r²SCAN gives amorphous SiO₂ with one OH group to six Si, containing one interstitial Co atom (charge -1, mean over cells' lowest sites) (remark: this method missed its lab check; the glass is a bond-switching model) a separation of the cobalt atom from its closest neighbor of 1.55 Å.

r²SCAN predicts that an extra Co atom in organosilicate glass (SiCOH) with one methyl group to three Si (charge 0, mean over cells' lowest sites) (remark: this method missed its lab check; the glass is a bond-switching model) has a separation of the cobalt atom from its closest neighbor of 1.74 Å.

r²SCAN gives interstitial Co at the perfect screw dislocation in Si [Fd-3m] (Burgers vector 1/2⟨110⟩, line along ⟨110⟩, core structure: glide set, reconstructed with a double period, one defect per 15.4 Å of line) a distance between cobalt and its closest atom in the bulk, charge +1 of 2.41 Å, a Lowdin charge of Co, bulk defect in charge state +1 of 0.77 e and a Hirshfeld-projected atomic moment of cobalt in the bulk for defect charge +1 of 1.61 μ_B.